Formula, Space group, Case, Method, Remark, Result
orthorhombic FePdNi, Imm2, "(010) facet, t_film = 8.8 Å", WC, -, DOS within ~0.2 eV of EF 1.055 states/eV per atom; spin polarization near the Fermi level -66.64 %; maximum atom-resolved spin moment 3.027 μB
orthorhombic Na2CuO2, Immm, -, PBE, -, DOS within ~0.2 eV of EF 0.153 states/eV per atom; spin polarization near the Fermi level -1.95 %; maximum atom-resolved spin moment 0.494 μB
L11 NiCu, R-3m, "(10-10) surface, 4.3 Å film", RPBE, -, DOS within ~0.2 eV of EF 1.103 states/eV per atom; spin polarization near the Fermi level -59.07 %; maximum atom-resolved spin moment 0.567 μB
monoclinic W6C5, C2/m, "(110) facet, t_film = 8.7 Å", PBEsol, -, DOS within ~0.2 eV of EF 0.373 states/eV per atom
hexagonal NbC, P6_3/mmc, "(10-10) facet, t_film = 9.6 Å", PBE, -, DOS within ~0.2 eV of EF 0.575 states/eV per atom
orthorhombic Ni2InBi, Pmn2_1, "(100) facet, t_film = 6.1 Å", r²SCAN, -, DOS within ~0.2 eV of EF 0.726 states/eV per atom
Ge3C, P3m1, -, LDA, -, DOS within ~0.2 eV of EF 0.159 states/eV per atom
Pd, -, "(10-10) film, ~9 Å thick, outermost Pd replaced by Co", LDA, -, DOS within ~0.2 eV of EF 1.679 states/eV per atom; spin polarization near the Fermi level -76.64 %; maximum atom-resolved spin moment 1.941 μB
PdNi, P-6m2, "(11-20) surface, 8.0 Å film", PBEsol, -, DOS within ~0.2 eV of EF 1.642 states/eV per atom; spin polarization near the Fermi level -71.88 %; maximum atom-resolved spin moment 0.888 μB
D022 NbAl3, -, -, PBE, -, DOS within ~0.2 eV of EF 0.131 states/eV per atom
α-WSi2, -, "(001) facet, t_film = 3.9 Å", optB88-vdW, -, DOS within ~0.2 eV of EF 1.085 states/eV per atom
cubic Fe, Fm-3m, -, LDA, doubtful, DOS within ~0.2 eV of EF 1.568 states/eV per atom; mean Fermi velocity ⟨vF⟩ 3.887 10⁵ m/s
tetragonal SrAl4, I4/mmm, -, r²SCAN+D4, -, DOS within ~0.2 eV of EF 0.226 states/eV per atom
orthorhombic ordered W0.5Mo0.5Ge0.5Si1.5, Amm2, "(010) facet, t_film = 6.8 Å", PBEsol, -, DOS within ~0.2 eV of EF 0.713 states/eV per atom
Hf3SSe2Te3, Cm, "sheet, 1 layer", PBE+D3(BJ), -, DOS within ~0.2 eV of EF 0.219 states/eV per atom
trigonal GaCCl, P-3m1, -, rev-vdW-DF2, -, DOS within ~0.2 eV of EF 0.121 states/eV per atom